Calculated properties

formula	space group	system	functional	volume [Å³/atom]
SrCa3Zn2N4	Amm2	-0.75% biaxial strain in the (001) plane	r2SCAN	16.7
Ga$_2$TeS	P-6m2	(0001) in-plane biaxial strain of +0.75%	PBE+D3(BJ)	25.9